Calculated properties

Ir(111)-(2×2) with 0.25 ML of O in fcc sites, N atom (bonded to 2 H and C, and to Ir of the surface; donating 2 H bonds to O) of intact adsorbed MeNH2, coverage 0.98 × 10¹⁴ cm⁻² by r²SCAN on r²SCAN+rVV10 geometries => atoms-in-molecules (AIM) charge on N in the ground state -1.14 e, Bader charge on core-ionised N, counting the hole's positive charge -1.25 e, extra electrons in the adsorbate's Bader volumes with the core hole relative to the ground state (overestimate of charge transfer) 0.41
the transition state of the gas-phase protolysis WO(OH)3F + H2O → WO(OH)4 + HF, singlet path by ωB97X-D3(BJ) => bond-forming H···F distance 1.10 Å, BO_Mayer(H–F) of the forming bond 0.56
TiO2/SnO2 superlattice (anatase structure, (100) orientation), 2 and 2 cation planes in turn, stress-free, space group Pmna, the ideal anatase cell's axes by LDA (remark: the same calculation in r2SCAN+rVV10 missed its lab check) => frequency of the soft mode polarized along a 250 cm^-1, soft-mode frequency along the b axis 86 cm^-1, frequency of the soft mode polarized along c 303 cm^-1, proportion of the ionic dielectric response along a arising from the soft phonon 0.44, soft-mode fraction of the ionic dielectric tensor component ε_ion,bb 0.21, ratio of the soft-mode dielectric strength to the ionic permittivity along c 0.50
Y2O3(111) (bixbyite, Ia-3, clean surface), etch step PF3(g) → F (on 3 Y) + PF2 (on 1 O and 1 Y) (PF3 breaking its P-F bond), in-plane cell area of 1.94 nm² by HSE06-D3(BJ)//r²SCAN+rVV10 (remark: not checked against measurements) => relative energy of the product (separated reactants = 0) -2.97 eV
bare Si(111), with adatoms and rest atoms (2×2), surface Si atom (bonded to H and 3 Si; 1.1 Å below the adsorbate-free surface's top heavy atom) beside reacted EtSH (split into C2H5S (on Si) and H (on Si)), coverage 0.65 per nm² by PBEsol ΔSCF on r²SCAN+rVV10 geometries (remark: its lab check passed, but had no case like this; the real surface's full reconstruction is left out; other products may be lower) => Si 2p3/2 binding energy (referenced to the vacuum level of the adsorbate-free surface, calibrated to one measured line) 104.38 eV, Si 2p3/2 chemical shift referenced to the substrate's own Si 2p3/2 line 0.15 eV
the second intermediate in the aqueous cleavage of the Si-O bond of Si(OH)3-OHf(OH)3 (a cluster model of a silicate of Hf) by F⁻, 3 further explicit waters, etchant at 1 mol/L, associative path; at this point: adduct by ωB97M-V/SMD//B3LYP-D4 => Si-O Wiberg bond order (bond to the leaving group) 0.46, IAO partial charge of the central Si 1.91 e, leaving-oxygen IAO charge -0.83 e, bond order (Wiberg) of the new Si–F linkage 0.49
HCOOH* dissociation to COOH* + H* on (CH3)3CN/Mo(110) with 1.7 (CH3)3CN species/nm², A = 1.75 nm² by optB88-vdW//rev-vdW-DF2 (remark: the same calculation in rev-vdW-DF2 missed its lab check on clean surfaces' barriers; any barrier to entering the layer is left out) => TS energy vs. gas-phase reactant -1.35 eV
single Si adatom on clean ZrN(100) by r²SCAN+rVV10 (remark: not checked against measurements; the program warned about an electronic state) => adatom adsorption energy E_ads (gas-phase atom as zero, negative if bound) -5.124 eV
layered hexagonal (held flat) GaN with Sr on 4.17% of the cation sites and Sn on 4.17% of the cation sites, stress-free, one quasi-random Ga44Sr2Sn2N48 cell by r²SCAN+rVV10 => volume per cation site 23.10 Å^3, c-to-a ratio 1.411
hydroxylated (001) surface of monoclinic ZrO2 with 7.5 bridging OH groups per nm², surface O atom (bonded to 2 Zr, and to Al of the adsorbate; accepting an H bond from O; 0.2 Å below the adsorbate-free surface's top heavy atom) beside the adsorbed product of the step O-H* + AlEt3 → O-AlEt2* + C2H6, coverage 0.93 × 10¹⁴ cm⁻² by PBEsol ΔSCF on r²SCAN+rVV10 geometries (remark: its lab check passed, but had no case like this; the product may have lower forms) => O 1s binding energy (referenced to the vacuum level of the adsorbate-free surface, calibrated to one measured line) 535.32 eV, O 1s chemical shift referenced to the substrate's own O 1s line 0.19 eV
Cl-doped 2H-WSe2 (P63/mmc) with 1% of Se sites substituted (3.2×10²⁰ cm⁻³), bulk layered compound, periodic impurities in the neutral charge state, lattice vectors from r2SCAN+rVV10 before doping, SOC off by r²SCAN on r²SCAN+rVV10 geometries (remark: the same calculation in HSE06 missed its lab check) => m_opt,∥c (undoped host, RBA, matched electron concentration) 0.511 m0, m*_opt ⊥ c (undoped host, rigid bands, same n) 0.562 m0
Hf-O bond of Hf(OH)3-OZr(OH)3 (model cluster of doped or mixed HfO2) cleaved in water by HCl, 3 extra explicit H2O, [preassociated etchant] = 1 M, via initial coordination of the entering group to the metal by LC-ωPBE-D3(BJ)/SMD//B3LYP-D4 (remark: this method missed its lab check; includes the metal's uptake of water; the metal may hold too few waters; forms with a further bridge, which can be much lower, were left out) => relative free energy of TS2 at 25 °C (Hf-O cleavage, separated reactants taken as zero) -75.9 kJ mol⁻¹